DFT results

| Formula | Case | Functional | Remark | Integrated IR absorption intensity per cell, polarised along the surface normal [km/mol] |
|---|---|---|---|---|
| otherwise H-covered 3C-SiC(001)-2×1 | band of the bend of SiH bonded to two C and Si (the lower in wavenumber of 2 such; one mode per cell) beside the reacting site before the step C2H2(g) → C2H2* (at the two atoms of one dimer (bare Si and bare Si)), cell covering 1.5 square nanometres | rev-vdW-DF2 | not checked against measurements; less sure, as it couples to atoms that were held | 0.4 |